Simulation summary

reaction cyclo[C(CF3)CHC(CF3)OSiHO]* → SiHOC(CF3)(CHC(CF3)(O))* on Cu(111) by optB88-vdW//rev-vdW-DF2 (remark: not checked against measurements) -> reaction energy at infinite separation of the adsorbed species 1.03 eV
ferroelectric Pca2_1 ZrO2(001) film sandwiched between Nb(110) electrodes under short-circuit conditions, monodomain film of 8 cation layers, body-centered cubic niobium strained to match it, abrupt interfaces, cubic fluorite as the nonpolar reference by LDA on r2SCAN+rVV10 geometries (remark: the same calculation in r2SCAN+rVV10 missed its lab check; includes any change in the interface's bonding) -> change in electron Schottky barrier height on polarization reversal (P away from minus toward the electrode) 0.24 eV
amorphous SiO2 with 4.1 OH per nm², carrying the product of Ru(chd)(CO)3 → Ru(chd)(CO)2* + CO, reaction Ru(chd)(CO)2* + H2 → Ru(chd)(CO)2(H2) (which leaves the surface), 10 Pa gas pressure, 1.45 nm² cell by transition-state theory on HSE06-D3(BJ)//r2SCAN+rVV10 (remark: not checked against measurements; one patch of a glass that a learned potential made; the precursor's own reaction is doubtful; the slab has a lower form) -> k_B T² d ln k_des/dT for the gaseous product at 250 °C 0.68 eV, common logarithm of k_des in s⁻¹ for the volatile product at 250 °C 11.3
the gas-phase dissociative electron attachment e⁻ + NiOCl → NiO + Cl⁻ by B2GP-PLYP-D3(BJ)//ωB97X-D3(BJ) (remark: not checked against measurements; spin-contaminated) -> thermochemical threshold at 0 K 0.26 eV
a-InGaZnO (In:Ga:Zn = 1:4:1), Ga atom (with a share of the trapped electrons; neighbours O at 1.85, 1.85 and 1.97 Å; nearest metal Ga at 2.51 Å; 1.62 Å from the defect) at an O vacancy (charge 0; the missing O was bonded to 3 Ga; nearest metals Ga at 1.4 Å, Ga at 1.6 Å, Ga at 2.1 Å, Ga at 2.8 Å and Ga at 3.4 Å) by DFT-r2SCAN (remark: a learned potential made the glass) -> s-electron gain inside the atomic sphere vs. the same atom with no defect 0.09
dissociative electron attachment to gas-phase HfOBr2 yielding Br⁻ and HfOBr by CCSD(T)//ωB97X-D3(BJ) (remark: not checked against measurements) -> thermochemical threshold at 0 K 1.06 eV
low-density amorphous InGaZnO4 (4.75 g/cm³), O atom (bonded to 2 In and 1 Ga; 2.93 Å from the defect) at interstitial H (charge -1; as H on metal; nearest metals In at 1.9 Å, In at 1.9 Å, Ga at 3.2 Å, Ga at 3.2 Å and Zn at 3.3 Å) by DFT-r2SCAN (remark: such values missed their lab check; a learned potential made the glass; usually not the lowest form at this charge; includes a lasting rearrangement of the glass; the sign means little, as η is near 1) -> ¹⁷O quadrupolar coupling constant C_Q 4.92 MHz, EFG asymmetry parameter η 0.90
HfO2 (polar orthorhombic, No. 29) doped with Sc on 3.12% of cation sites and F on 1.56% of anion sites, no applied stress, one quasirandom Hf31ScO63F supercell, single-domain homogeneous reversal, Pbcm-mediated, O crossing from one side of the cation planes to the other by DFT-r2SCAN (remark: not checked against measurements) -> polarisation switching barrier 176.3 meV per formula unit, energy of the switched state referenced to the as-built state, dopants staying on the same sites 0.0 meV per formula unit, c-axis spontaneous polarization, half the polarization change on switching 68.3 μC cm⁻²